Computed values

Formula & Case & Functional & Remark & Result \\
\hline
pristine Ir(111) & surface Ir atom (bonded to 9 Ir, and to B of the adsorbate; 0.1 Å above the adsorbate-free surface's top heavy atom) beside reacted BH3 (split into BH (on Ir) and 2 × H (on Ir)), surface coverage 0.98 nm⁻² & r²SCAN ΔSCF on r²SCAN+rVV10 geometries & its lab check passed, but had no case like this; other products may be lower & Ir 4f7/2 binding energy (referenced to the Fermi level, calibrated to one measured line) 60.40 eV; ΔBE(Ir 4f7/2) vs. the substrate peak -0.41 eV; Ir 4f7/2 core-level shift excluding final-state screening, relative to the same line of the substrate -0.49 eV; Ir 4f7/2 final-state shift vs. the substrate line 0.08 eV \\
clean TiN(100) & reaction Ru(EtCp)(dmpd) → C14H19Ru* + H* (by C-H scission, with the H going to the surface's N; Ru(EtCp)(dmpd) = (2,4-dimethylpentadienyl)(ethylcyclopentadienyl)ruthenium), slab cell with a surface area of 1.16 nm² & r²SCAN+rVV10 & not checked against measurements & reaction energy to the adsorbed products, relative to the separated reactants -0.44 eV \\
bond scission of adsorbed Ru(PF3)2 that gives Ru(PF3)* and PF3* on the Al-terminated (100) surface of RuAl & - & harmonic transition-state theory on rev-vdW-DF2 & this method missed its lab check on barriers; an adsorbate has partly split & log10 k_b (s⁻¹ per site, unit coverages) at 300 °C -0.4 \\
aqueous [Ni(NO3)(OH)(H2O)4] & octahedral, triplet, ligand bound by 1 O; ligand, in any protonation state: nitrate & B3LYP-D4/C-PCM with no outer waters & - & highest harmonic vibrational frequency 3825 1/cm \\